## Ge (germanium), substitutional Cl
HSE06 results
d$_{min}$(Cl–Ge), q = +1: 2.50 Å
Δr(Cl) from the lattice site, q = +1: 0.49 Å
d$_{min}$(Cl–Ge), q = 0: 2.54 Å
Δr(Cl) from the lattice site, q = 0: 0.97 Å
d$_{min}$(Cl–Ge), q = -1: 2.38 Å
Δr(Cl) from the lattice site, q = -1: 1.43 Å